Compound; Space group; Case; Functional; Remark; Result
beta-bismuth tetratitanate; -; -2% biaxial strain in the (001) plane; PBEsol; -; lowest Γ-point phonon frequency excluding acoustic modes (imaginary reported as negative) 12.73 cm^-1
Sc₂ZrN₃; Immm; -1.5% uniaxial strain along [010]; LDA; -; calculated band gap 0.0 eV
Li2ZnSnTe4; I-42m; -; r2SCAN+D3(BJ)-ATM; -; calculated band gap 0.9 eV
NbZnPt₂; P4/mmm; -; r2SCAN; -; "D(E) averaged from about 0.2 eV below to about 0.2 eV above E_F 0.697 states/eV per atom; average Fermi velocity 3.629 10⁵ m/s"
Ga2Al3P3As2; R3m; +1% biaxial strain in the (0001) plane, other dimensions held; HSEsol; -; calculated band gap 1.9 eV
In3GaP2As2; Amm2; +3.38% shear strain between [100] and [010]; evGW@r2SCAN; -; calculated band gap 0.8 eV
V₃Mn; P4/mmm; -; PBEsol; -; Θ_D (elastic) 518.3 K
SrCaSn; Pnma; -; PET-MAD-S 1.6 (machine-learned potential); -; ω_max(Γ) of the simulation cell 185.8 cm^-1
FrAg₃S₂; P3̄m1; -; PET-MAD-S 1.6 (machine-learned potential); doubtful: it relaxed to a cell whose proportions differ from the given one's by over 8%; B_0 15 GPa
IrCoSi2; P21; -; PBEsol; -; "VRH shear modulus G 93.62 GPa; isotropic Young's modulus in the Voigt–Reuss–Hill (VRH) scheme 250.7 GPa; Poisson's ratio ν_H in the Hill approximation 0.339; longitudinal sound velocity v_l (polycrystalline) 6.009 km s⁻¹; aggregate shear-wave velocity V_S 2.967 km s⁻¹; Θ_D (elastic) 433.2 K"
AgRu₇; P4/mmm; -; AM05; -; D(E) averaged from about 0.2 eV below to about 0.2 eV above E_F 0.991 states/eV per atom
Zr₃As₄; I4̄3d; -; HISS; -; calculated band gap 0.0 eV
LaAgMo2O8; I-4; -; r2SCAN; -; "lowest Γ-point phonon frequency excluding acoustic modes (imaginary reported as negative) 75.60 cm^-1; mean high-frequency relative permittivity 4.450; orientationally averaged refractive index in the long-wavelength limit 2.109; optical anisotropy Δn (n_e − n_o) -0.033"
Ga4PSb3; P-4m2; -; LDA; doubtful: it includes the strain energy of another functional's geometry; ΔE_f -0.2 eV/atom
ZrRuZnIn; F4̄3m; -; PBEsol; -; lowest Γ-point phonon frequency excluding acoustic modes (imaginary reported as negative) 113.7 cm^-1
Hg₂Zn₂Se₃Te; C2; -; PET-MAD-S 1.6 (machine-learned potential); -; volume per atom 27 Å³/atom